MnBi2 in Pnnm; DFT-HSE06 (remark: not the ground state; doubtful: it relaxed to a cell whose proportions differ from the given one's by over 8%); formation energy: 0.00 eV/atom
InSbTeSSe in Pm; SCAN+rVV10; formation energy: -0.21 eV/atom
ordered Cs0.5Rb0.5AgTe in P-3m1; DFT-HSE06; formation energy: -0.78 eV/atom
Ta3Al5 in Cmmm; DFT (LDA) (remark: doubtful: it includes the strain energy of another functional's geometry); formation energy: -0.21 eV/atom
Sc4Ir3 in R-3m; DFT-HSE06 (remark: doubtful: it includes the strain energy of another functional's geometry); formation energy: -1.06 eV/atom
Be3Cd2STe4 in Cm; MACE-MPA-0 (machine-learned potential); formation energy: -0.41 eV/atom
La2Al2Te in R-3m; DFT-HSE06; formation energy: -1.12 eV/atom
ordered Sn0.125Ge0.875 in Pmm2; DFT-PBEsol; formation energy: 0.02 eV/atom
Ba2Ca2P2O in I4/mmm; mBEEF; formation energy: -1.87 eV/atom
ordered MgSn0.5Si0.5O3 in C2/m; AM05 (remark: doubtful: it includes the strain energy of another functional's geometry); formation energy: -2.23 eV/atom
PbCdSSe in C2/m; DFT (LDA); formation energy: -0.53 eV/atom
CdZn2Se2S in Cc; DFT-PBEsol; formation energy: -0.67 eV/atom
Ti4NiGaC2 in P-6m2; DFT (LDA); formation energy: -0.69 eV/atom
Gd2La2ON3 in Pm; SevenNet-l3i5 (machine-learned potential); formation energy: -1.87 eV/atom
ordered CdS0.25Se0.25Te0.5 in R3m; DFT-r2SCAN; formation energy: -0.64 eV/atom
LiAgB2S4 in I-4; MACE-MPA-0 (machine-learned potential); formation energy: -0.53 eV/atom
ScCuAu3Sn in R3m; GAM; formation energy: -0.17 eV/atom
Au3VS3Se in R3m; r²SCAN+SOC; formation energy: -0.32 eV/atom
Mg3Sc4Cu in P4/mmm; DFT-r2SCAN; formation energy: -0.10 eV/atom
CaPb2MoO6 in C2/m; DFT (LDA) (remark: doubtful: it includes the strain energy of another functional's geometry); formation energy: -2.19 eV/atom
Ca2OSe in I-42d; DFT-PBEsol; formation energy: -2.35 eV/atom
ordered In0.2Ga0.4Al0.4P in R3m; r²SCAN+D4+SOC (remark: doubtful: it includes the strain energy of another functional's geometry); formation energy: -0.55 eV/atom
BeS in P-3m1; r²SCAN+D3(BJ); formation energy: -1.13 eV/atom; vs experimental value: BeS (F-43m): formation enthalpy = -238 kJ/mol, or -1.23 eV/atom (298 K)
Pb4C3Ge in I-42m; DFT-r2SCAN; formation energy: 1.18 eV/atom